DFT results

Formula; Space group; Theory; Second-order elastic constant C44 [GPa]; Second-order elastic constant C55 [GPa]; Second-order elastic constant C66 [GPa]
RuTa₂Sc; Immm, No. 71; DFT-r2SCAN; 85.6; 92.4; 69.8